Simulation summary

With r2SCAN+rVV10, we obtain for a (102)-oriented surface of AgZn2InTe4 (I-42m) a surface energy γ of 0.42 J/m^2.